{"formula": "P63/mmc PtSn(10-10) on C2/m Sc2Si2O7(010)", "xc": "r2SCAN+rVV10", "shortest nearest-neighbour distance across the interface [Å]": 2.11, "potential step due to the interface dipole [eV]": 1.44}
{"formula": "cubic yttrium monoselenide (100)/silica(001) [I-42d], lattice match 2", "xc": "r2SCAN+rVV10", "shortest nearest-neighbour distance across the interface [Å]": 2.07}
{"formula": "tetragonal trinickel phosphide (100)/tetragonal Cu2HgSiTe4(001)", "xc": "r2SCAN+rVV10", "shortest nearest-neighbour distance across the interface [Å]": 2.29, "potential step due to the interface dipole [eV]": 0.400}
{"formula": "fluorite-type nickel disilicide (110)/titanium dioxide (100) [P42/mnm]", "xc": "r2SCAN+rVV10", "shortest nearest-neighbour distance across the interface [Å]": 1.69, "potential step due to the interface dipole [eV]": -0.750}
{"formula": "hexagonal ruthenium(0001)/monoclinic ditellurium pentoxide (001)", "xc": "r2SCAN+rVV10", "shortest nearest-neighbour distance across the interface [Å]": 2.03, "potential step due to the interface dipole [eV]": -0.786}
{"formula": "antifluorite dirhodium phosphide (111)/rhombohedral Ba3Nb2O8(0001)", "xc": "r2SCAN+rVV10", "shortest nearest-neighbour distance across the interface [Å]": 2.20, "potential step due to the interface dipole [eV]": 2.41}
{"formula": "fcc gold(111)/silica(101) [I-42d]", "xc": "r2SCAN+rVV10", "shortest nearest-neighbour distance across the interface [Å]": 2.17}
{"formula": "C2/c Ta6S(10-1) on P-1 HfZrO4(001) [baddeleyite (001)]", "xc": "r2SCAN+rVV10", "shortest nearest-neighbour distance across the interface [Å]": 1.98, "potential step due to the interface dipole [eV]": -0.261}